According to DFT (PBEsol), a neutral Ge interstitial in KGeCl3 in P-1, no. 2 (30-atom supercell, referenced to the pure elements) has a defect formation enthalpy ΔHf of 1.86 eV.
At the DFT (PBEsol) level, RuCo5Cu2 in P-6m2, no. 187 shows a lattice constant a of 2.510 angstrom and a c-axis lattice parameter of 16.34 angstrom.
According to HSE06 hybrid DFT, the (100) face of MgGaAs in C2, no. 5 (d_slab = 3.7 Å) has a mean nearest-neighbor separation of 2.448 angstrom, a slab thickness d between the centres of the outermost atoms of 2.709 angstrom and a minimum interatomic distance of 2.394 angstrom.
According to r2SCAN-L, Zr substituting for Ti in TiNbCo6 in Fm-3m (1 in 4) (remark: doubtful: it includes the strain energy of another functional's geometry) has a substitution energy of 0.43 eV.
At the EAM (force field) level, the (010) surface of TiAl5 in C2/m (17.1 Å film) shows a specific surface energy of 0.93 J m-2.
According to HSE06 hybrid DFT, neutral Au on the Te site (next to 1 Au) in BaLaAuTe3 in P21/m, no. 11 (24-atom supercell, referenced to the pure elements) (remark: doubtful: it includes the strain energy of another functional's geometry) has a defect formation enthalpy ΔHf of 2.66 eV.
According to DFT (PBEsol), Ta2WGe3Si3 in C2 has a cell volume per atom of 14.7 Å3/atom.
According to HSE06 hybrid DFT, the (10-11) face of Ba2Au3 in R-3m, no. 166 (d_slab = 12.2 Å) (remark: doubtful: it includes the strain energy of another functional's geometry) has a specific surface energy of 0.60 J m-2.
At the r2SCAN meta-GGA level, the (010) surface of Cu2HgSiS3Se in Cm (7.8 Å film) shows a specific surface energy of 0.47 J m-2.
According to r2SCAN meta-GGA, Cu2AgSn3Sb3 in R3, no. 146 has a N(E) within ~0.4 eV of EF of 0.416 states/eV per atom.
According to r2SCAN meta-GGA, a neutral F vacancy (site 1 of 3) in CuZnF5 in C2/c (28-atom cell) (remark: not the ground state) has a total spin magnetic moment of the cell of 5 μ_B and a largest atomic spin magnetic moment of 1.197 μ_B.
At the PBEsol+SOC level, the (100) face of Sr2CuFeO3S in P4/nmm, no. 129 (d_slab = 3.8 Å) (remark: doubtful: a reported test of magnetic order or of stability may not show what is said of it) shows a net magnetic moment μ of 0.60 μ_B/atom.
According to BEEF-vdW, ordered CdSnSe0.25S1.25Te0.5 in I4mm, no. 107 (remark: doubtful: it includes the strain energy of another functional's geometry) has a ΔH_mix relative to Cd2Sn2Se3Te (P4mm) and Cd2Sn2S3Te (P4mm) of 4.955 meV per atom.
According to vdW-DF-C09, Au substituting for Ag (14-fold site) in LaAg8Cu4 in C2/m (1 in 16) has a N(E) within ~0.4 eV of EF of 0.352 states/eV per atom.
According to HSE06 hybrid DFT, the (11-20) face of Cd2In2O5 in R3m, no. 160 (d_slab = 7.1 Å) has a calculated smallest direct gap of 1.931 eV.
According to r2SCAN meta-GGA, a film, in (0001) orientation, of AuCu2Sn4 (thickness: approx. 9 Å, indexing: ordered cell) has a work function Φ of 4.45 eV.
At the AM05 level, a neutral Cu vacancy in MgAuCu2 in P4/mmm (32-atom cell, from the pure elements) (remark: doubtful: it includes the strain energy of another functional's geometry) shows a defect formation enthalpy ΔHf of 0.89 eV.
According to DFT (PBEsol), the (001) face of Nb2WMo8 in C2/m, no. 12 (d_slab = 13.6 Å) has a N(E) within ~0.2 eV of EF of 0.821 states/eV per atom.
At the N12 level, Sn substituting for Sb (site 3 of 3) in Y2ZnSb4 in P-4m2 (1 in 16) shows a N(E) within ~0.4 eV of EF of 0.343 states/eV per atom.
At the r2SCAN meta-GGA level, the (101) face of TiAu4 in I4/m, no. 87 (d_slab = 16.9 Å) shows a specific surface energy of 1.54 J m-2.
According to HSE06 hybrid DFT, Li substituting for Zn in Ni2ZnAl2 in P4/mbm (25% Li) has a N(E) within ~0.4 eV of EF of 0.207 states/eV per atom.
At the r2SCAN meta-GGA level, the (10-10) face of CoMoAs2 in P63/mmc, no. 194 (d_slab = 11.8 Å) shows a work function Φ of 4.84 eV.
According to rMS-RPBEl, a neutral missing Te atom (next to 3 Ba, 2 Ca and 1 Y) in Ba2CaYTe4 in P2/m, no. 10 (32-atom supercell, referenced to the pure elements) (remark: doubtful: it includes the strain energy of another functional's geometry) has a defect formation enthalpy ΔHf of 4.02 eV.
At the r2SCAN meta-GGA level, the (100) face of Au3Ag in I4/mmm, no. 139 (d_slab = 6.1 Å) shows a mean nearest-neighbor separation of 2.857 angstrom, a slab thickness d between the centres of the outermost atoms of 4.109 angstrom and a minimum interatomic distance of 2.828 angstrom.